DFT results

[HSE06] 9R-barium ruthenate (#166), F replacing O (F_{O}) (site 2 of 2), substituted fraction x = 1/18 (remark: doubtful: the cells may differ in a second way, such as a distortion that only some of them made, so their differences needn't come from the stated change): mean density of states in a window of roughly ±0.4 eV centred on EF = 0.221 states/eV per atom
[r2SCAN+SOC] trigonal RhTiAs (#157), neutral As vacancy (V_{As}) (next to 6 Rh and 3 Ti), 27-atom supercell: mean density of states in a window of roughly ±0.4 eV centred on EF = 0.719 states/eV per atom
[r2SCAN+SOC] triclinic Al3Ba2 (#2): mean density of states in a window of roughly ±0.4 eV centred on EF = 0.551 states/eV per atom
[r2SCAN] Ti2Pt2NiCuAl2 (P-4m2), Ga substituting for Ni, 1 in 4: mean density of states in a window of roughly ±0.4 eV centred on EF = 0.518 states/eV per atom
[r2SCAN+rVV10] tetragonal Al2Cu2PdIrTi2 (#115), Li replacing Pd (Li_{Pd}), substituted fraction x = 1/4: mean density of states in a window of roughly ±0.4 eV centred on EF = 0.512 states/eV per atom
[PBEsol] orthorhombic AlInLa (#62), Tl replacing In (Tl_{In}), 25% Tl doping: mean density of states in a window of roughly ±0.4 eV centred on EF = 0.682 states/eV per atom
[MS-B86bl] trigonal Zr2CN (#156): mean density of states in a window of roughly ±0.4 eV centred on EF = 0.246 states/eV per atom
[PBEsol] NbWCr2 (P4/mmm): mean density of states in a window of roughly ±0.4 eV centred on EF = 0.633 states/eV per atom
[PBEsol] CuGeAsTe (R3m), neutral As interstitial, 28-atom cell: mean density of states in a window of roughly ±0.4 eV centred on EF = 0.372 states/eV per atom
[PBEsol] CsLiHgF6 (P312) (remark: doubtful: the cells may differ in a second way, such as a distortion that only some of them made, so their differences needn't come from the stated change): mean density of states in a window of roughly ±0.4 eV centred on EF = 0.606 states/eV per atom
[r2SCAN] monoclinic Al4Fe3 (#12), Au replacing Fe (Au_{Fe}) (next to 8 Al and 4 Fe), 5.56% Au doping: mean density of states in a window of roughly ±0.4 eV centred on EF = 0.383 states/eV per atom, near-EF spin polarization = -32.05 %, total magnetic moment per cell = 32.41 μ_B, highest spin magnetic moment among all atomic sites = 2.294 μ_B
[r2SCAN+SOC] tetragonal NiPdMg2 (#123), Al replacing Mg (Al_{Mg}), substituted fraction x = 1/16: mean density of states in a window of roughly ±0.4 eV centred on EF = 0.370 states/eV per atom
[LDA] trigonal Al2Nb7HfC6 (#156): mean density of states in a window of roughly ±0.4 eV centred on EF = 0.254 states/eV per atom
[r2SCAN] triclinic Sn2CuLa8 (#2), Sb replacing Sn (Sb_{Sn}), substituted fraction x = 1/6: mean density of states in a window of roughly ±0.4 eV centred on EF = 1.068 states/eV per atom
[LDA] monoclinic In2Cu2Sb (#12), Pt replacing Cu (Pt_{Cu}), substituted fraction x = 1/12: mean density of states in a window of roughly ±0.4 eV centred on EF = 0.401 states/eV per atom
[r2SCAN] tetragonal MnTa2 (#139): mean density of states in a window of roughly ±0.4 eV centred on EF = 0.393 states/eV per atom
[SCAN] tetragonal Sn3Y4La2N2 (#119): mean density of states in a window of roughly ±0.4 eV centred on EF = 0.187 states/eV per atom
[TM] AlB2-type TaB2 (P6/mmm), Hf substituting for Ta, 1 in 8: mean density of states in a window of roughly ±0.4 eV centred on EF = 0.304 states/eV per atom
[r2SCAN+SOC] orthorhombic SnTiS3Se (#44): mean density of states in a window of roughly ±0.4 eV centred on EF = 0.145 states/eV per atom
[rSCAN] Ta2N (P-31m): mean density of states in a window of roughly ±0.4 eV centred on EF = 0.353 states/eV per atom
[r2SCAN-L] Y2PdAs2 (P63mc), Pt substituting for Pd, 1 in 8 (remark: doubtful): mean density of states in a window of roughly ±0.4 eV centred on EF = 0.203 states/eV per atom
[r2SCAN] orthorhombic AgNi7B4 (#74), middle dopant–dopant configuration: mean density of states in a window of roughly ±0.4 eV centred on EF = 0.564 states/eV per atom, energy change ΔE on forming the pair from isolated defects = -0.222 eV
[PBEsol] tetragonal In2ZnTi9 (#123), neutral Ti vacancy (V_{Ti}) (site 2 of 4), 24-atom supercell: mean density of states in a window of roughly ±0.4 eV centred on EF = 1.279 states/eV per atom
[r2SCAN+rVV10] hexagonal SnNi2 (#194), Al replacing Ni (Al_{Ni}) (11-fold site), substituted fraction x = 1/24: mean density of states in a window of roughly ±0.4 eV centred on EF = 0.541 states/eV per atom
[SOGGA11] Sc4O5 (I4/m), neutral H interstitial, 36-atom cell: mean density of states in a window of roughly ±0.4 eV centred on EF = 0.297 states/eV per atom
[HSE06] Sc5GaTe4 (I4/m), neutral Te vacancy, 30-atom cell: mean density of states in a window of roughly ±0.4 eV centred on EF = 0.423 states/eV per atom
[HSE06] tetragonal SnYb2Ge2 (#127), Al replacing Ge (Al_{Ge}), substituted fraction x = 1/12 (remark: doubtful): mean density of states in a window of roughly ±0.4 eV centred on EF = 0.356 states/eV per atom
[rev-vdW-DF2] cubic Zn7Ru9Sb8 (#225), In replacing Zn (In_{Zn}) (8-fold site), substituted fraction x = 1/7: mean density of states in a window of roughly ±0.4 eV centred on EF = 0.518 states/eV per atom
[PBEsol+SOC] Mg2CoZn3 (R-3m), neutral Mg vacancy, 24-atom cell: mean density of states in a window of roughly ±0.4 eV centred on EF = 0.496 states/eV per atom
[r2SCAN] triclinic MoTa3 (#2): mean density of states in a window of roughly ±0.4 eV centred on EF = 0.993 states/eV per atom
[PBEsol] Ca2RhAl3 (R-3m), Sr substituting for Ca, 1 in 8: mean density of states in a window of roughly ±0.4 eV centred on EF = 0.522 states/eV per atom
[WC] orthorhombic Ni2SrSi (#59), neutral Si-on-Ni antisite (Si_{Ni}), 32-atom supercell: mean density of states in a window of roughly ±0.4 eV centred on EF = 0.505 states/eV per atom